Simulation summary

Within r2SCAN, H at an interstitial site in TbYSb₂ [P4/mmm, tetragonal] (remark: 4f moments left out) is found to have a change of the cell's net moment with one H atom added of 0.00 μB.